Computed values

[HSE06 with spin–orbit coupling] cubic O2Sn (space group Pa-3), mobile electrons: Seebeck coefficient at 300 K (doping 1e+18 per cm³) = -284 μV/K, Seebeck coefficient at 300 K (doping 1e+19 per cm³) = -114 μV/K, Seebeck coefficient at 300 K (doping 1e+20 per cm³) = -29 μV/K
[r2SCAN] Ni2ScSi3 (space group I4/mmm): vibrational free energy (50 K) = 48 meV/atom, vibrational free energy (100 K) = 47 meV/atom, vibrational free energy (200 K) = 36 meV/atom, vibrational free energy (298 K) = 16 meV/atom, vibrational free energy (600 K) = -84 meV/atom, vibrational free energy (1000 K) = -275 meV/atom
[r2SCAN+U] Ba2FeO6Sb (space group Fm-3m), at 600 K: frequency below which heat is carried (50%) = 78 cm-1, frequency below which heat is carried (90%) = 259 cm-1
[r2SCAN with spin–orbit coupling] SSeW (space group P-3m1), mobile electrons (remark: The undoped crystal's own electrons and holes change the coefficient by 10 μV/K or more up to 10¹⁹ per cm³ at 900 K, and the second set's often at heavier doping and lower temperature too. Those values hang on the gap, and on giving electrons and holes the same relaxation time. r2SCAN usually makes a gap too narrow. HSE06 gives these bands a gap of 0.96 eV): Seebeck coefficient at 600 K (doping 1e+18 per cm³) = -563 μV/K, Seebeck coefficient at 600 K (doping 1e+19 per cm³) = -372 μV/K, Seebeck coefficient at 600 K (doping 1e+20 per cm³) = -178 μV/K, Seebeck coefficient at 600 K (doping 1e+21 per cm³) = -68 μV/K
[r2SCAN+U and HSE06] K2MnF6 (space group Fm-3m): strongest infrared line = 632 cm-1, strongest infrared line's intensity = 1255 km/mol, total infrared intensity = 1663 km/mol, highest polar longitudinal frequency = 691 cm-1
[HSE06 with spin–orbit coupling] Ba2Ca3SrTe6 (space group C2/m), p-type transport: highest power factor over relaxation time (300 K) = 5.1 ×10¹⁰ W/(m K² s), highest power factor over relaxation time (600 K) = 14 ×10¹⁰ W/(m K² s), highest power factor over relaxation time (900 K) = 24 ×10¹⁰ W/(m K² s)
[PBEsol with spin–orbit coupling] NbW5 (space group Cmmm): highest phonon energy = 32 meV
[r2SCAN] Ba3Si4P6 (space group P21/m), at 300 K: frequency below which heat is carried in 100 nm grains (50%) = 71 cm-1, frequency below which heat is carried in 100 nm grains (90%) = 402 cm-1